DFT results

At the GGA-PBEsol level, Sr3BPO3 in P63/mmc (on the lattice of Ba3BPO3) shows a Voigt–Reuss–Hill shear modulus of 24.46 GPa, an E_VRH of 58.16 GPa, a C11 of 75.88 GPa, a C12 of 24.42 GPa and a C13 of 10.21 GPa. At the rigid-ion Morse (force field) level, tetragonal Sr2ZrSnO6 in P4/m shows a Voigt–Reuss–Hill shear modulus of 94.99 GPa, an E_VRH of 236.8 GPa, a C11 of 250.6 GPa, a C12 of 98.24 GPa, a C13 of 89.92 GPa and a C33 of 356.0 GPa. According to MACE-MPA-0 (machine-learned potential), orthorhombic BaTaNb2O6 in Amm2 has a Voigt–Reuss–Hill shear modulus of 46.40 GPa and an E_VRH of 126.2 GPa. At the SevenNet-l3i5 (machine-learned potential) level, Ba2BiNbO6 in P4/mmm shows a Voigt–Reuss–Hill shear modulus of 55.78 GPa, an E_VRH of 142.3 GPa, a C11 of 229.0 GPa, a C12 of 51.22 GPa, a C13 of 49.08 GPa and a C33 of 196.9 GPa.